According to r²SCAN, PtNi2Sn4 (R-3m, rhombohedral) has a lattice constant a of 4.159 Å, a lattice constant c of 26.79 Å, a density of 9.774 g/cm³, a mean distance to the nearest neighbour of 2.628 Å and a shortest distance between two atoms of 2.577 Å.
At the r²SCAN level, Mg3Ir2ZnSi2 (Cm, monoclinic) shows a lattice constant a of 7.154 Å, a lattice constant b of 4.141 Å, a lattice constant c of 8.651 Å, a density of 7.502 g/cm³, a mean distance to the nearest neighbour of 2.568 Å and a mean distance from Zn to its 11 nearest neighbours of 2.773 Å.
According to r²SCAN, Hf3RhS6 (R-3, rhombohedral) has a lattice constant a of 6.198 Å, a lattice constant c of 17.55 Å, a density of 7.088 g/cm³, a mean distance to the nearest neighbour of 2.497 Å and a shortest distance between two atoms of 2.482 Å.
According to r²SCAN, In substituting for Ga in AgZn2GaSe4 (Pm) (1 in 4) has a lattice constant a of 6.762 Å, a lattice constant b of 4.026 Å, a lattice constant c of 7.146 Å, a mean distance from the doped site to its 4 nearest neighbours of 2.627 Å and a change in volume per atom of 1.412 %.
At the r²SCAN level, Nb substituting for Mo (site 2 of 2) in Mo2Ru3Co3 (P-6m2, hexagonal) (substituted fraction x = 1/6) shows a lattice constant a of 5.314 Å, a lattice constant c of 4.191 Å, a mean distance from the doped site to its 12 nearest neighbours of 2.661 Å and a change in volume per atom of 0.702 %.
At the r²SCAN level, Na2CdSTe (P3m1) shows a lattice constant a of 4.594 Å and a lattice constant c of 7.214 Å.
At the r²SCAN level, Sb substituting for Cd (next to 4 Te) in ordered CdS0.25Te0.75 (Pmm2, orthorhombic) (substituted fraction x = 1/16) shows a lattice constant a of 4.497 Å, a lattice constant b of 9.174 Å, a lattice constant c of 6.391 Å, a mean distance from the doped site to its 4 nearest neighbours of 3.039 Å and a change in volume per atom of 1.428 %.
At the r²SCAN level, Ba substituting for Rb in RbAuTe (P63/mmc) (1 in 8) shows a lattice constant a of 4.785 Å, a lattice constant c of 10.12 Å, a mean distance from the doped site to its 12 nearest neighbours of 3.690 Å and a change in volume per atom of -1.277 %.
According to r²SCAN, TiV3C2Ge2 (P3m1, trigonal) has a lattice constant a of 3.021 Å and a lattice constant c of 12.24 Å.
According to r²SCAN+rVV10, SnClBr (Pnma) has a lattice constant a of 8.300 Å, a lattice constant b of 4.181 Å and a lattice constant c of 9.818 Å.
According to r²SCAN, Sn substituting for Bi in Sc4BiS2 (P2_1/m, monoclinic) (substituted fraction x = 1/4) has a lattice constant a of 3.841 Å, a lattice constant b of 12.44 Å, a lattice constant c of 6.386 Å, a mean distance from the doped site to its 8 nearest neighbours of 3.022 Å and a change in volume per atom of -0.295 %.
At the PBEsol level, In substituting for Ge (site 4 of 5) in SnGe9 (Cm) (1 in 27) shows a lattice constant a of 7.093 Å, a lattice constant b of 20.49 Å, a lattice constant c of 4.094 Å, a mean distance from the doped site to its 4 nearest neighbours of 2.588 Å and a change in volume per atom of 1.381 %.
According to r²SCAN+D3(BJ), I substituting for Br in AuSe6Br2 (P-1, triclinic) (substituted fraction x = 1/6) has a lattice constant a of 4.334 Å, a lattice constant b of 7.796 Å, a lattice constant c of 8.072 Å, a mean distance from the doped site to its nearest neighbour of 2.759 Å and a change in volume per atom of 1.306 %.
According to PBEsol, palladium sulfide (P6_3/mmc, hexagonal) has a lattice constant a of 3.591 Å, a lattice constant c of 5.658 Å, a density of 7.279 g/cm³, a mean distance to the nearest neighbour of 2.510 Å and a shortest distance between two atoms of 2.510 Å. Measurements on PdS (B34, P42/m) find a density of 6.6 g/cm³.
At the r²SCAN level, Fe substituting for Mo (next to 4 Mo and 4 W) in ordered W0.25Mo0.75 (Fm-3m, cubic) (Fe doping level: 4.17%) shows a lattice constant a of 6.297 Å, a mean distance from the doped site to its 8 nearest neighbours of 2.726 Å and a change in volume per atom of -0.638 %.
According to r²SCAN+D3(BJ), Te substituting for S (site 2 of 2) in 4H-tin disulfide (substituted fraction x = 1/16) has a lattice constant a of 3.686 Å, a lattice constant c of 12.16 Å, a mean distance from the doped site to its 3 nearest neighbours of 2.845 Å and a change in volume per atom of 3.535 %.
According to r²SCAN+D3(BJ), Nb4MoS10 (R3m, rhombohedral) has a lattice constant a of 3.302 Å and a lattice constant c of 90.70 Å.
At the r²SCAN level, Fe substituting for Sn in orthorhombic strontium stannate (Pnma, orthorhombic) (substituted fraction x = 1/8) shows a lattice constant a of 5.703 Å, a lattice constant b of 8.018 Å, a lattice constant c of 5.710 Å, a mean distance from the doped site to its 6 nearest neighbours of 1.967 Å and a change in volume per atom of -1.527 %.
At the r²SCAN level, Sc4O5 (I4/m, tetragonal) shows a lattice constant a of 6.947 Å, a lattice constant c of 4.335 Å, a density of 4.125 g/cm³, a mean distance to the nearest neighbour of 2.149 Å and a shortest distance between two atoms of 2.149 Å.
According to r²SCAN+rVV10, zinc selenide (P4/nmm, tetragonal) has a lattice constant a of 4.071 Å, a lattice constant c of 5.374 Å, a density of 5.384 g/cm³, a mean distance to the nearest neighbour of 2.503 Å and a mean distance from Se to its 4 nearest neighbours of 2.503 Å. When ZnSe (F-43m) is measured, the density is 5.3 g/cm³ (polycrystal, hot-pressed).
At the r²SCAN level, In substituting for Ga in Sc2Ir3Ga (P-3m1, trigonal) (substituted fraction x = 1/6) shows a lattice constant a of 4.458 Å, a lattice constant c of 10.94 Å, a mean distance from the doped site to its 8 nearest neighbours of 2.784 Å and a change in volume per atom of 1.101 %.
At the r²SCAN level, CaZr3N4 (P63/mmc) shows a lattice constant a of 3.266 Å and a lattice constant c of 21.87 Å.
At the PBEsol level, Cd substituting for In (12-fold site) in LaMnIn5 (P4/mmm, tetragonal) (substituted fraction x = 1/20) shows a lattice constant a of 4.682 Å, a lattice constant c of 7.597 Å, a mean distance from the doped site to its 12 nearest neighbours of 3.290 Å and a change in volume per atom of -0.170 %.
At the r²SCAN level, Hf4IrAu (P4/mmm, tetragonal) shows a lattice constant a of 3.240 Å, a lattice constant c of 11.16 Å, a density of 15.64 g/cm³, a mean distance to the nearest neighbour of 2.897 Å and a shortest distance between two atoms of 2.830 Å.